| crystal | space group | case | theory | DOS within ~0.4 eV of EF [states/eV per atom] |
|---|---|---|---|---|
| Y-Ga-Al compound YGa₄Al | Pmma | neutral missing gallium atom (next to 4 Al, 6 Ga and 2 Y), supercell size: 48 atoms | r²SCAN | 0.345 |
| La₇Ir₂Te₂ (lanthanum iridium telluride) | Imm2 | neutral missing lanthanum atom (site 1 of 4), supercell size: 33 atoms | HSE | 0.772 |